Computed values

Ni2PtAl2Ge (P4/mmm) | DFT-r2SCAN | atomic volume 12.9 Å^3/atom
Ca2C3H3Br4 (P-3) | DFT-r2SCAN | atomic volume 21.0 Å^3/atom
Pd5Bi2 (C2/m) | DFT-r2SCAN | atomic volume 18.1 Å^3/atom
PbMgI4 (P2/m) | r2SCAN+rVV10 | atomic volume 38.5 Å^3/atom
LaAl2N3 (Cmc21) | r2SCANh | atomic volume 13.1 Å^3/atom
Ag2MgSiSe3S (Cm) | DFT-r2SCAN | atomic volume 24.2 Å^3/atom
Pd4Te (P-42_1c) | DFT-r2SCAN | atomic volume 17.2 Å^3/atom
Ni4BiSb3 (P-6m2) | DFT-r2SCAN | atomic volume 17.7 Å^3/atom